1. AlB2PAs2 in Imm2, neutral B-on-As antisite, 30-atom cell: r²SCAN average outward relaxation of the first-neighbor shell around the defect -0.278 Å, maximum atomic displacement in the host lattice 0.306 Å